Computed values

compound & symmetry & functional & result \\
\hline
TlNbO$_4$ & P2/c, No. 13 & vdW-DF2 & G$_{VRH}$ 39.94 GPa; Hill Young's modulus E$_H$ 107.4 GPa; Poisson's ratio ν$_H$ in the Hill approximation 0.345; longitudinal sound speed in the polycrystalline material 4.859 km s⁻¹; v$_t$ (polycrystal) 2.366 km s⁻¹ \\
Mg2AgInSe4 & I-42m & PET-OMat-S (machine-learned potential) & G$_{VRH}$ 14.39 GPa; Hill Young's modulus E$_H$ 38.93 GPa; stiffness matrix element C11 56.90 GPa; stiffness matrix element C12 39.52 GPa; stiffness matrix element C13 37.90 GPa; stiffness matrix element C33 51.95 GPa \\
CdIn$_4$As$_4$Se & R3m, No. 160 & DFT (PBEsol) & G$_{VRH}$ 23.71 GPa; Hill Young's modulus E$_H$ 62.12 GPa; stiffness matrix element C11 91.84 GPa; stiffness matrix element C12 38.99 GPa; stiffness matrix element C13 32.85 GPa; stiffness matrix element C33 97.95 GPa \\
Ti$_2$ZnAl$_3$ & R-3m, No. 166 & PET-OMat-S (machine-learned potential) & G$_{VRH}$ 84.59 GPa; Hill Young's modulus E$_H$ 202.1 GPa; stiffness matrix element C11 223.9 GPa; stiffness matrix element C12 49.92 GPa; stiffness matrix element C13 55.77 GPa; stiffness matrix element C33 221.6 GPa \\
Cd$_3$ZnSe$_2$Te$_2$ & Amm2, No. 38 & PET-OMAD-S (machine-learned potential) & G$_{VRH}$ 15.94 GPa; Hill Young's modulus E$_H$ 42.93 GPa; Poisson's ratio ν$_H$ in the Hill approximation 0.347; longitudinal sound speed in the polycrystalline material 3.445 km s⁻¹; v$_t$ (polycrystal) 1.668 km s⁻¹; Debye temperature from elastic constants 180.5 K \\
Ti$_5$WSb$_2$ & P-4m2, No. 115 & DFT (PBEsol) & G$_{VRH}$ 24.45 GPa; Hill Young's modulus E$_H$ 69.60 GPa; stiffness matrix element C11 227.7 GPa; stiffness matrix element C12 120.6 GPa; stiffness matrix element C13 98.74 GPa; stiffness matrix element C33 269.8 GPa \\
Ga4PAsSb2 & Amm2 & SevenNet-0 (machine-learned potential) & G$_{VRH}$ 18.32 GPa; Hill Young's modulus E$_H$ 48.73 GPa; Poisson's ratio ν$_H$ in the Hill approximation 0.330; calculated Vickers hardness (empirical relation) 2.766 GPa; longitudinal sound speed in the polycrystalline material 3.779 km s⁻¹; v$_t$ (polycrystal) 1.903 km s⁻¹ \\
RbNaZn$_2$P$_2$ & P-3m1, No. 164 & PET-OMat-S (machine-learned potential) & G$_{VRH}$ 26.80 GPa; Hill Young's modulus E$_H$ 65.50 GPa; stiffness matrix element C11 120.6 GPa; stiffness matrix element C12 34.94 GPa; stiffness matrix element C13 9.72 GPa; stiffness matrix element C33 48.13 GPa \\
WNi$_3$MgZn & I4/mmm, No. 139 & MACE-MPA-0 (machine-learned potential) & G$_{VRH}$ 61.88 GPa; Hill Young's modulus E$_H$ 160.7 GPa; largest normal-mode wavenumber at the simulation cell's Brillouin-zone center 284.4 cm^-1; enthalpy of mixing ΔH$_{mix}$ from the P4/mmm end members WNi$_3$Zn$_2$ and WNi$_3$Mg$_2$ -12.95 meV per atom; Poisson's ratio ν$_H$ in the Hill approximation 0.299; longitudinal sound speed in the polycrystalline material 4.764 km s⁻¹ \\
Na3TaS4 & P-43m & SOGGA & G$_{VRH}$ 4.01 GPa; Hill Young's modulus E$_H$ 10.50 GPa; stiffness matrix element C11 22.76 GPa; stiffness matrix element C12 2.44 GPa; stiffness matrix element C44 1.90 GPa \\
CsY$_2$TlSe$_4$ & P-6m2, No. 187 & PET-MAD-S 1.6 (machine-learned potential) & G$_{VRH}$ 23.06 GPa; Hill Young's modulus E$_H$ 57.46 GPa; stiffness matrix element C11 70.47 GPa; stiffness matrix element C12 21.75 GPa; stiffness matrix element C13 21.40 GPa; stiffness matrix element C33 69.02 GPa \\
Sr4Te3 & R-3m & DFT (PBEsol) & G$_{VRH}$ 14.46 GPa; Hill Young's modulus E$_H$ 36.87 GPa; stiffness matrix element C11 45.49 GPa; stiffness matrix element C12 17.83 GPa; stiffness matrix element C13 17.70 GPa; stiffness matrix element C33 48.50 GPa \\
CuRb$_4$KO$_2$Se & P4/mmm & DFT (PBEsol) & G$_{VRH}$ 10.17 GPa; Hill Young's modulus E$_H$ 26.74 GPa; stiffness matrix element C11 44.42 GPa; stiffness matrix element C12 7.98 GPa; stiffness matrix element C13 14.60 GPa \\
TaRu$_2$Si & P4/mmm, No. 123 & PET-OMAD-S (machine-learned potential) & G$_{VRH}$ 106.6 GPa; Hill Young's modulus E$_H$ 281.3 GPa; stiffness matrix element C11 425.1 GPa; stiffness matrix element C12 146.2 GPa; stiffness matrix element C13 198.7 GPa; stiffness matrix element C33 403.8 GPa \\
RbKAuBi & P2$_1$/m, No. 11 & BEEF-vdW & G$_{VRH}$ 5.81 GPa; Hill Young's modulus E$_H$ 15.23 GPa; Poisson's ratio ν$_H$ in the Hill approximation 0.312; longitudinal sound speed in the polycrystalline material 1.978 km s⁻¹; v$_t$ (polycrystal) 1.035 km s⁻¹ \\
Y2Pt3RhAl2 & P3m1 & PET-OMat-S (machine-learned potential) & G$_{VRH}$ 46.04 GPa; Hill Young's modulus E$_H$ 122.5 GPa; stiffness matrix element C11 195.7 GPa; stiffness matrix element C12 109.5 GPa; stiffness matrix element C13 79.04 GPa; stiffness matrix element C33 170.0 GPa \\